DFT results

[DFT-r2SCAN] HgGeSb2 (space group R-3m), on the lattice of InGeSb2 (remark: without LO-TO splitting): highest zone-center phonon = 128 cm-1
[PBEsol+SOC] Sr2Cr2OTe2F2 (space group I4/mmm, #139), at 12 GPa: density of states within about 0.2 eV of the Fermi level = 0.433 states/eV per atom, largest spin moment on one atom = 3.211 μB, largest orbital moment on one atom, in size = 0.006 μB